Simulation summary

compound & symmetry & system & theory & remark & result \\
\hline
reaction Ru(acac)3(g) + 7/3 BH3(g) → Ru(s) + 7/3 BH2OC(CH3)(CHC(CH3)(O))(g) + 4/3 C2H4(g) + 2/3 CO2(g) + 5/6 H2(g) & - & acac: acetylacetonate & rev-vdW-DF2 & this method missed its lab check, putting depositions too far uphill & ΔE$_{el}$ for the reaction -4.31 eV; reaction free energy at 200 °C with each gas at 1 bar -5.58 eV; reaction free energy at 300 °C with each gas at 1 bar -5.84 eV; reaction free energy at 400 °C with each gas at 1 bar -6.10 eV \\
CH$_2$NH$_2$ adspecies on the Al termination of Ni$_2$Al$_3$(10-11) & - & - & r2SCAN+rVV10//rev-vdW-DF2 & the same calculation in rev-vdW-DF2 missed its lab check & ΔE$_f$ (vs. CH$_4$(g), NH$_3$(g), H$_2$(g)) -0.30 eV \\
the first transition state in the aqueous cleavage of the Si-N bond of SiH(OH)2-NHSiH3 (a cluster model of silicon nitride) by H2PO4⁻ & - & 3 further explicit waters, etchant at 1 mol/L, associative path; at this point: Si-O forms & B3LYP-D4/C-PCM & - & internuclear distance of the scissile Si–N bond to the leaving group 1.843 Å; unsigned wavenumber of the imaginary mode 136 cm⁻¹; length of the forming Si–O bond 2.355 Å; angle θ between the incipient bond and the bond to the leaving group (LG) 74 degrees \\
RhAl & No. 221 & vacancy-mediated Ca diffusion, on Al's site, paired with a vacancy of Al & DFT-r2SCAN & - & calcium Bader net charge in the minimum-energy state 1.18 e; local magnetic moment on Ca in the most stable configuration 0 μB; relaxation volume in the lowest-energy state 3.3 Å³; nearest calcium-rhodium separation in the lowest-energy state 2.68 Å; nearest calcium-aluminum separation in the lowest-energy state 2.99 Å \\
ZrN/Al$_{0.75}$Y$_{0.25}$N/ZrN stack in short circuit ((0001)-oriented wurtzite film, N-terminated (111) electrodes) & - & 8 cation planes thick, ordered alloy with zigzag chains of the rarer cation, rock-salt ZrN strained to fit the film, single domain, at the interface that the polarization points away from & r2SCAN+rVV10 & not checked against measurements; an electrode reconstructed; an interface reacted; the film reconstructed here & N$_{contacts}$/A for N(film)–Zr(electrode) 10.7 per nm²; smallest interatomic separation between film-side N and electrode-side Zr 2.04 Å; average N(film)–Zr(electrode) contact distance 2.10 Å; N$_{contacts}$/A for Y(film)–N(electrode) 8.1 per nm²; smallest interatomic separation between film-side Y and electrode-side N 2.49 Å; average Y(film)–N(electrode) contact distance 2.57 Å \\
ordered GeSe$_{0.75}$S$_{0.25}$ & No. 2 & Sb$_{Se}$ defect, an ordered alloy, on the 2i site with 3 Ge neighbours at a mean 2.57 Å & DD-RSH-CAM & a further charge may be stable; this method missed its lab check & most positive stable charge 0.00 e; lowest stable net charge -1 e \\
amorphous In-Ga-Zn oxide (In:Ga:Zn = 5:1:6) & - & O atom (bonded to 2 In and 2 Zn at 2.01 to 2.18 Å), defect-free, quenched sample 7 & r2SCAN with semicore states & such values missed their lab check; a learned potential made the glass & electric quadrupole coupling constant C_Q of the O-17 nucleus -2.46 MHz \\
hydroxylated α-Al$_2$O$_3$(0001) slab carrying 15.3 bridging OH groups per square nanometer of surface & - & Cl atom (bonded to W; accepting an H bond from O) of intact adsorbed WOCl4, coverage 0.73 per nm² & r2SCAN ΔSCF on r2SCAN+rVV10 geometries & not checked against measurements; a bond of the surface opens & Cl 2p3/2 core-level shift (CLS) from the line of Cl bound to W in gas-phase WOCl$_4$ -3.53 eV; initial-state term of ΔE$_B$(Cl 2p3/2) relative to Cl attached to W in WOCl$_4$ gas -2.77 eV; electronic relaxation part of the chlorine 2p3/2 XPS shift, referenced to Cl attached to W in WOCl$_4$ vapour -0.76 eV \\